Computed values

- sinhalite (MgAlBO4): r2SCAN+rVV10 density ρ 3.49 g cm⁻³, signed distance to the hull of all other phases (positive above) -12 meV per atom, cohesive energy 6.38 eV per atom; vs experimental value: density = 3.446 g/cm³ (sinhalite, calculated from X-ray cell)
- Ni3BeAlSi (P3m1, No. 156): r2SCAN meta-GGA magnetic moment 0.00 μB per atom
- Li2Ca9Sn3O4(100) surface (Cmmm, No. 65): r2SCAN+rVV10 surface energy σ 1.08 J m-2
- SnHPO3 (Cc, No. 9): r2SCAN+rVV10 bulk modulus B 22 GPa
- FeTi3TaO10 (Fdd2, No. 43): r2SCAN+U modulus of rigidity 59 GPa, elastic modulus 160 GPa
- NiAl3Si2O10 (P-1): HSE06 hybrid DFT calculated minimum vertical gap between the valence and conduction bands 2.92 eV
- SrSnSi5N8 (Pmn21): HSE06 hybrid DFT formation energy per atom -1.04 eV per atom
- Cu4Pd12S7 (I-43m), (110) surface: RPBE (remark: on the CuPd2 side of (110), nearest to Pd) RPBE activation energy for H2 dissociation from the gas phase 0.03 eV
- bixbyite-type Fe2O3: HSE06 hybrid DFT calculated minimum vertical gap between the valence and conduction bands 3.10 eV, density ρ 5.13 g cm⁻³, signed distance to the hull of all other phases (positive above) 39 meV per atom; vs experimental value: Fe2O3 (corundum, R-3c): smallest direct gap = 2.58 eV (photoelectrochemical spectral response); Fe2O3 (hematite, R-3c): density = 5200 kg/m³ (293 K)
- Ga3Te2Se (Cm, No. 8): rev-vdW-DF2 magnetic moment 0.00 μB per atom
- Sc6FePd2 (P-62m, No. 189): r2SCAN meta-GGA modulus of rigidity 19 GPa, elastic modulus 53 GPa
- Li3OCl(100) surface (Pm-3m, No. 221): r2SCAN meta-GGA surface energy σ 0.52 J m-2
- Lu2Mg3O6 (Cmc21, No. 36): r2SCAN meta-GGA V/N 10.9 Å³/atom
- Cd3ZnTe4 (I-42m, No. 121): r2SCAN+rVV10 magnetic moment 0.00 μB per atom
- MgV2F12 (P21, No. 4): r2SCAN+U+rVV10 V/N 12.0 Å³/atom
- NiSnO3 (R-3, No. 148): r2SCAN+U V/N 11.2 Å³/atom
- Zr3Al2Si (Pnma): r2SCAN meta-GGA mean E_vac for a set of vacancies 2.68 eV
- BeZnSi2As4 (I-4): r2SCAN meta-GGA magnetic moment 0.00 μB per atom
- Sr2(CN2)F2 (Cmce, No. 64): r2SCAN+rVV10 bulk modulus B 76 GPa
- LiCa7Cu16O32 (P1): r2SCAN+U magnetic moment 0.02 μB per atom
- OsPt2Sb2As2Te2 (Pbca), neutral Sb vacancy: r2SCAN+rVV10 ΔM_tot per vacancy 0.00 Bohr magnetons
- Y4Zr5W2C8 (P2/m, No. 10): r2SCAN meta-GGA V/N 16.1 Å³/atom
- V3N2 (R-3c), (01-12) surface: r2SCAN meta-GGA surface energy σ 2.30 J m-2
- Ba2ZrNbO6 (R3): r2SCAN meta-GGA V/N 15.1 Å³/atom
- Li7Pt2Ag9Sn6 (P3m1): r2SCAN meta-GGA modulus of rigidity 22 GPa, elastic modulus 59 GPa
- Ti5B6 (Cmmm, No. 65): r2SCAN meta-GGA V/N 10.0 Å³/atom
- CaLaYHfCON2 (P4/nmm, No. 129): r2SCAN meta-GGA bulk modulus B 140 GPa
- Pt3Au2Hg2Cd4 (Cmmm, No. 65): r2SCAN meta-GGA magnetic moment 0.00 μB per atom
- Y3N5 (P4/mmm): r2SCAN meta-GGA calculated VBM–CBM gap 0.00 eV
- Sc2CBr (P63/mmc): r2SCAN meta-GGA mean surface energy of the equilibrium morphology 0.84 J m-2, relative area of the most exposed facet family in the Wulff construction 49 %, equilibrium crystal shape (ECS) flatness 2.21, elongation of the Wulff shape 1, equilibrium morphology sphericity 0.82, 5 nm particle formation energy -1.063 eV per atom
- Zr4AgSe2 (I4/mmm): r2SCAN meta-GGA density ρ 6.86 g cm⁻³, signed distance to the hull of all other phases (positive above) 119 meV per atom, cohesive energy 5.20 eV per atom, Fermi-level density of states 0.60 per eV per atom
- BiRe2O6(100) surface (C2/c, No. 15): r2SCAN meta-GGA (remark: on (100), with the saddle 0.53 eV below the gas) r2SCAN activation energy for H2O dissociation from the gas phase 0.00 eV